Simulation summary

Formula & Symmetry & System & Method & Remark & Result \\
\hline
Si & - & Zn$_{\mathrm{i}}$ defect, neutral & HSE06 (partly with r2SCAN force constants) + T-matrix and Boltzmann transport & the same calculation in r2SCAN missed its lab check; from a small supercell, whose images affect the defect strongly & phononic thermal conductivity at 300 K with 1 × 10¹⁷ defects per cubic centimeter 173 W/(m K); κ$_{ph}$ (T = 300 K, n$_{def}$ = 1 × 10¹⁸ cm⁻³) 167 W/(m K); phonon thermal conductivity at 300 K and a defect density of 1 × 10¹⁹ cm⁻³ 140 W/(m K); κ$_L$ at 300 K with 1 × 10²⁰ defects/cm³ 79.7 W/(m K); lattice thermal conductivity at 300 K for a defect concentration of 1 × 10²¹ cm⁻³ 30.3 W/(m K) \\
Al$_2$Ni$_6$Y$_3$ & Im$\bar{3}$m, cubic & r2SCAN structure & r2SCAN with spin–orbit coupling & - & Fermi velocity averaged over the Fermi surface 2.70 ×10⁵ m/s \\